Computed values

We ran r2SCAN+rVV10 on Cd4Te3Se (#215) and found that its F_vib(50 K) is 18 meV atom⁻¹, its F_vib(100 K) is 9 meV atom⁻¹, its F_vib(200 K) is -22 meV atom⁻¹, its F_vib(298 K) is -65 meV atom⁻¹, its F_vib(600 K) is -240 meV atom⁻¹ and its F_vib(1000 K) is -533 meV atom⁻¹.